Simulation summary

formula; space group; functional; remark; bulk-to-shear modulus ratio; longitudinal speed of sound [km/s]; speed of sound (transverse waves) [km/s]; v_m [km/s]; Debye temperature (Θ_D) [K]; minimum lattice thermal conductivity κ_min [W m-1 K-1]
Sr2Rh3As2; C2/m; DFT-r2SCAN; metallic, and in good metals electrons carry most of the heat; 2.77; 4.02; 1.98; 2.23; 241; 0.59